Calculated properties

Within HSEsol, Y2BiSbO6 (R3) is found to have a theoretical band gap of 4.3 eV.
Within HSE06 hybrid DFT, Li5HCl4 (#139) (+2% uniaxial deformation along [110]) is found to have a lattice constant a of 3.558 Å, a lattice constant c of 24.80 Å, a density of 1.879 g/cm³, a mean distance to the nearest neighbour of 2.296 Å, a shortest distance from H to its first shell of neighbours of 2.047 Å and a longest distance from H to its first shell of neighbours of 2.047 Å.
Within DFT (PBEsol), K2PdNiH6 (#164) is found to have a formation energy of -0.3 eV/atom.
Within HSE06 hybrid DFT, In4SnSe8 (#160) (-1.5% uniaxial deformation along [1-100]) is found to have a theoretical smallest direct gap of 0.501 eV.
Within DFT (PBEsol), MnNi5Zn6 (#71) is found to have a density of states within about 0.4 eV of the Fermi level of 0.441 states/eV per atom, a spin polarisation near the Fermi level of -21.83 %, a shear modulus (Hill average) of 62.83 GPa, a Young's modulus (Hill average) of 166.7 GPa, a largest spin moment on one atom of 3.211 μB and a Poisson's ratio (Hill average) of 0.327.
Co3RuPtNi3 (#69) was studied in MACE-MPA-0 (machine-learned potential), where its bulk modulus equals 214 GPa.
Within GW (G0W0 from r2SCAN), C6H4INO (#4) is found to have a theoretical smallest direct gap of 2.129 eV.
Within DFT (PBEsol), SrB2PtO6 (#148) (ε_biax = -3.6% in the (0001) plane) is found to have a hole mass (harmonic mean over directions) of 2.320 m_e and a mean in-plane stress, positive in tension of -8.018 GPa.
ordered CuTe0.5S0.5 (#36) was studied in DFT (PBEsol), where its elastic Debye temperature equals 194.8 K.
Sn2HfBr8 (C2/m) was studied in rev-vdW-DF2, where its density equals 4.716 g/cm³, its mean distance to the nearest neighbour equals 2.664 Å, its lattice constant a equals 12.64 Å, its lattice constant b equals 9.517 Å, its lattice constant c equals 6.526 Å and its β of the conventional cell equals 108.9 °.
Within HSE06 hybrid DFT, Cu2CdGeSe2Te2 (#5) (ε_biax = -0.8% in the (010) plane) is found to have a longest distance from Se to its first shell of neighbours of 2.680 Å and a strain normal to the (010) plane of 0.955 %.
Within DFT (PBEsol), Ba3SiBr2 (#71) is found to have a formation energy of -1.4 eV/atom.